Calculated properties

compound; space group; case; functional; result
Zr8O3N; C2/m; -; DFT (r2SCAN); "shear modulus 100 GPa; Young's modulus 252 GPa"
Ta2SrLi2O7; I4/mmm; -; the study of doping limits (r2SCAN, against HSE06's band edges); p-type doping limit above the valence-band top 1.72 eV
Co3CsO6; C2/m; -; DFT (r2SCAN); "shear modulus 31 GPa; Young's modulus 82 GPa"
ordered MgTe0.8S0.2; I-4m2; -; the study of doping limits (r2SCAN+rVV10, against HSE06's band edges); "n-type doping limit below the conduction-band bottom -0.31 eV; p-type doping limit above the valence-band top 0.33 eV"
NbSeOF7; Pnma; (201) surface; r2SCAN+rVV10; surface energy 0.17 J/m2
Ca2Zn16Al; R3m; -; DFT (r2SCAN); "density 6.35 g/cm³; energy above competing phases 16 meV/atom; cohesive energy 1.86 eV/atom; states at Fermi level 0.23 per eV per atom"
WSn15Ni16O48; R3; -; r2SCAN+U; volume 11.1 Å³/atom
lithium indium sulfide; Pna2_1; -; r2SCAN+rVV10; formation energy -1.13 eV/atom